r²SCAN+rVV10 run on 4H-SiC(11-20) (rest of the surface covered with H), reaction SiH3CH3(g) → SiH2CH3* + H* (dissociative adsorption; SiH2CH3 goes to the C atom and H to the Si atom) at two bonded surface atoms (bare Si and bare C), 1.07 nm² cell (remark: charges from the smooth valence density) finished: Bader charge of the reacting C atom at the transition state = -2.65 e, Bader charge of the reacting H atom at the transition state = -0.76 e
r²SCAN+rVV10 run on clean GaAs(110) surface, etch step CHF3(g) → CHF2 (on 1 As) + F (on 1 Ga) (CHF3 breaking its C-F bond), 1.35 nm² cell (remark: charges from the smooth valence density) finished: Bader charge of the reacting C atom at the transition state = 1.52 e, Bader charge of the reacting F atom at the transition state = -0.69 e